Computed values

r2SCAN meta-GGA predicts that Co6Fe (I4/mmm) has a shear elastic modulus of 109 GPa, a Young's modulus (Y) of 278 GPa, a lateral contraction ratio ν of 0.27, a density ρ of 8.75 g cm⁻³, a bulk modulus B of 204 GPa and a universal elastic anisotropy index of 1.0.